Simulation summary

TiNi3Ge2 (P63/mmc), -1.6% axial strain in the [0001] direction by r2SCAN -> volume 12.5 Å³/atom
ScPtAuAl (F-43m) by HSE06 -> volume 16.8 Å³/atom